DFT results

According to HSEsol, tetragonal Ba₄Zn (space group I4/m, No. 87) has an average volume per atom of 49.2 Å³/atom.
At the HSE06+BSE level, tetragonal YGe₂NbO₈ (space group I4̄m2, No. 119) shows an Eb (lowest direct exciton) of 0.850 eV, an energy of the first bright exciton of 3.966 eV and a n(589 nm) with excitonic effects of 2.219.
At the r2SCAN level, orthorhombic Zn₂SbN₃ (zinc antimony nitride) (space group Cmc2₁, No. 36) (on the lattice of Zn2PN3) (remark: doubtful) shows a ⟨ε∞⟩ of 6.398 and a long-wavelength refractive index n∞ averaged over polarisation directions of 2.529.
At the PBEsol level, cubic NbCo₄Al (space group F4̄3m, No. 216) (+0.75% uniaxial strain along [001]) shows an average volume per atom of 11.8 Å³/atom.